{"compound": "Pt4Pd6LiNi", "space_group": "I4/mmm", "method": "r2SCAN+rVV10", "density of states N(E) averaged over approximately EF ± 0.4 eV [states/eV per atom]": 1.067, "spin polarisation near the Fermi level [%]": -25.40, "largest local spin magnetic moment μ_spin [μB]": 1.126}
{"compound": "A15 Cr3Si", "method": "HSE12s+SOC", "density of states N(E) averaged over approximately EF ± 0.4 eV [states/eV per atom]": 0.473}
{"compound": "MgLa2", "space_group": "P4/mmm", "method": "optB86b-vdW", "density of states N(E) averaged over approximately EF ± 0.4 eV [states/eV per atom]": 1.298}
{"compound": "Co2 Ir1 Ni1", "space_group": "#22", "method": "LDA+SOC", "density of states N(E) averaged over approximately EF ± 0.4 eV [states/eV per atom]": 1.616, "largest local spin magnetic moment μ_spin [μB]": 1.371, "largest single-atom μ_orb (magnitude) [μB]": 0.113}
{"compound": "Fe1 Pd1 Pt2", "space_group": "#123", "method": "HSE06 hybrid DFT", "density of states N(E) averaged over approximately EF ± 0.4 eV [states/eV per atom]": 0.401, "spin polarisation near the Fermi level [%]": -30.44, "largest local spin magnetic moment μ_spin [μB]": 3.836, "alloy formation enthalpy from the Pm-3m parent compounds FePt3 and FePd3 [meV atom⁻¹]": -4.200}
{"compound": "C6 Nb1 Si5", "space_group": "#156", "method": "MS-B86bl", "density of states N(E) averaged over approximately EF ± 0.4 eV [states/eV per atom]": 0.188}
{"compound": "Fe1 Si1", "space_group": "#166", "method": "SCAN+rVV10", "density of states N(E) averaged over approximately EF ± 0.4 eV [states/eV per atom]": 0.392}
{"compound": "Ag1 Ga1 Zr1", "space_group": "#38", "method": "HSE06 hybrid DFT", "density of states N(E) averaged over approximately EF ± 0.4 eV [states/eV per atom]": 0.484, "highest Gamma-point phonon wavenumber of the calculated cell [cm⁻¹]": 217.8}
{"compound": "Ni3 Ti2", "space_group": "#12", "method": "SOGGA11", "density of states N(E) averaged over approximately EF ± 0.4 eV [states/eV per atom]": 0.989}
{"compound": "Al9 Nb1 Ti2", "space_group": "#164", "method": "SCAN", "density of states N(E) averaged over approximately EF ± 0.4 eV [states/eV per atom]": 0.521}
{"compound": "Al1 Fe1 Ru2", "space_group": "#166", "method": "PBEsol+SOC", "density of states N(E) averaged over approximately EF ± 0.4 eV [states/eV per atom]": 0.739, "largest local spin magnetic moment μ_spin [μB]": 2.724, "largest single-atom μ_orb (magnitude) [μB]": 0.073}
{"compound": "Fe3 N2", "space_group": "#139", "method": "r2SCAN meta-GGA", "remark": "not the ground state; doubtful: the cells may be in different spin or electronic states, so their differences needn't come from the stated change", "density of states N(E) averaged over approximately EF ± 0.4 eV [states/eV per atom]": 0.873, "largest local spin magnetic moment μ_spin [μB]": 3.106}
{"compound": "Ag4 In1 Sn1", "space_group": "#38", "method": "r2SCAN meta-GGA", "density of states N(E) averaged over approximately EF ± 0.4 eV [states/eV per atom]": 0.241, "highest Gamma-point phonon wavenumber of the calculated cell [cm⁻¹]": 146.2, "alloy formation enthalpy from the Cmcm parent compounds Ag2In and Ag2Sn [meV atom⁻¹]": -7.175}
{"compound": "Ag1 Cu1 Ga2 Pt4", "space_group": "#65", "method": "DFT (PBEsol)", "density of states N(E) averaged over approximately EF ± 0.4 eV [states/eV per atom]": 0.258, "Hill shear modulus [GPa]": 51.16, "E_Hill [GPa]": 142.0, "highest Gamma-point phonon wavenumber of the calculated cell [cm⁻¹]": 224.2, "ν (Hill average)": 0.388, "polycrystalline longitudinal sound velocity [km/s]": 4.216}
{"compound": "HfV2Al4", "space_group": "I4/mmm", "method": "r2SCAN meta-GGA", "density of states N(E) averaged over approximately EF ± 0.4 eV [states/eV per atom]": 0.526, "highest Gamma-point phonon wavenumber of the calculated cell [cm⁻¹]": 421.9}
{"compound": "Ge1 Ir1 Se4", "space_group": "#2", "method": "HSE06+D3(BJ)", "density of states N(E) averaged over approximately EF ± 0.4 eV [states/eV per atom]": 0.449}
{"compound": "Co4 Sn1 Y1", "space_group": "#65", "method": "r2SCAN+rVV10", "density of states N(E) averaged over approximately EF ± 0.4 eV [states/eV per atom]": 0.780, "spin polarisation near the Fermi level [%]": -43.42, "largest local spin magnetic moment μ_spin [μB]": 1.922}
{"compound": "Co1 Mn5 Pt2", "space_group": "#139", "method": "DFT (PBEsol)", "remark": "doubtful", "density of states N(E) averaged over approximately EF ± 0.4 eV [states/eV per atom]": 1.095, "spin polarisation near the Fermi level [%]": 22.56, "Hill shear modulus [GPa]": 161.8, "E_Hill [GPa]": 388.8, "highest Gamma-point phonon wavenumber of the calculated cell [cm⁻¹]": 289.2, "largest local spin magnetic moment μ_spin [μB]": 2.517}
{"compound": "ordered CoPt4Zn0.5Cd0.5", "space_group": "#139", "method": "r2SCAN meta-GGA", "density of states N(E) averaged over approximately EF ± 0.4 eV [states/eV per atom]": 0.661, "spin polarisation near the Fermi level [%]": -31.60, "largest local spin magnetic moment μ_spin [μB]": 2.252}
{"compound": "WTiMo2Te8", "space_group": "Pmm2", "system": "at 1 GPa", "method": "LAK", "density of states N(E) averaged over approximately EF ± 0.4 eV [states/eV per atom]": 0.401}
{"compound": "Ag1 Cu1 La1 Zn3", "space_group": "#38", "method": "SG4", "density of states N(E) averaged over approximately EF ± 0.4 eV [states/eV per atom]": 0.480}
{"compound": "Nb5Mo", "space_group": "Cmmm", "method": "DFT (PBEsol)", "density of states N(E) averaged over approximately EF ± 0.4 eV [states/eV per atom]": 1.173}
{"compound": "Au1 Pd1 Si2 Sr1", "space_group": "#22", "method": "HSE06 hybrid DFT", "density of states N(E) averaged over approximately EF ± 0.4 eV [states/eV per atom]": 0.350}
{"compound": "Al6 As4 B1 Sb3", "space_group": "#12", "method": "HSE06 hybrid DFT", "density of states N(E) averaged over approximately EF ± 0.4 eV [states/eV per atom]": 0.288}
{"compound": "ordered Hf0.5Zr0.5Ti4Mn", "space_group": "#2", "method": "SCAN+rVV10", "density of states N(E) averaged over approximately EF ± 0.4 eV [states/eV per atom]": 0.877}
{"compound": "Cu10 In1 Sn1", "space_group": "#12", "system": "(010)-plane biaxial strain: -2.4%", "method": "r2SCAN+SOC", "remark": "doubtful", "density of states N(E) averaged over approximately EF ± 0.4 eV [states/eV per atom]": 0.263}
{"compound": "Hf3Mo2WN6", "space_group": "R32", "method": "r2SCAN meta-GGA", "density of states N(E) averaged over approximately EF ± 0.4 eV [states/eV per atom]": 0.396, "highest Gamma-point phonon wavenumber of the calculated cell [cm⁻¹]": 614.8}
{"compound": "ordered Sr0.5Ca0.5RuSi0.75Ge0.25", "space_group": "#107", "method": "vdW-DF3-opt2", "density of states N(E) averaged over approximately EF ± 0.4 eV [states/eV per atom]": 0.456, "alloy formation enthalpy from the P4mm parent compounds SrCaRu2Ge2 and SrCaRu2Si2 [meV atom⁻¹]": -3.253}
{"compound": "Co2 Cr1", "space_group": "#12", "system": "at the lattice parameters of CrRh2", "method": "r2SCAN meta-GGA", "density of states N(E) averaged over approximately EF ± 0.4 eV [states/eV per atom]": 0.996, "spin polarisation near the Fermi level [%]": -32.13, "largest local spin magnetic moment μ_spin [μB]": 3.376}
{"compound": "ordered CaHf0.5Zr0.5Sb2", "space_group": "#10", "method": "r2SCAN meta-GGA", "density of states N(E) averaged over approximately EF ± 0.4 eV [states/eV per atom]": 0.209}
{"compound": "Se4 Ta1 Zr1", "space_group": "#12", "method": "rVV10", "density of states N(E) averaged over approximately EF ± 0.4 eV [states/eV per atom]": 0.403, "highest Gamma-point phonon wavenumber of the calculated cell [cm⁻¹]": 264.4}
{"compound": "Au1 In2 Sc3", "space_group": "#123", "method": "r2SCAN meta-GGA", "density of states N(E) averaged over approximately EF ± 0.4 eV [states/eV per atom]": 0.777}